DFT results

r2SCAN+rVV10 predicts that GaAlSe₃ (Cc) has a formation energy of -0.84 eV per atom.

DFT-r2SCAN gives HfGe₂O₆ (P4₂/mnm) a formation energy of -2.39 eV per atom.

r2SCAN+rVV10 predicts that CaY₆ThON₇ (P4/mmm) has a formation energy of -2.14 eV per atom.

DFT-r2SCAN gives Ni₂PtS (I4/mmm) a formation energy of -0.20 eV per atom.

DFT-r2SCAN gives Hg₅Zn₃S₈ (I-4m2) a formation energy of -0.48 eV per atom.

DFT-r2SCAN gives Ni₁₃Si₃ (Im-3m) a formation energy of -0.30 eV per atom.

DFT-r2SCAN predicts that Bi₃ScO₆ (R-3) has a formation energy of -1.87 eV per atom.

DFT-HSE06 gives Ca6NiCu5As6 (Amm2) a formation energy of -0.76 eV per atom.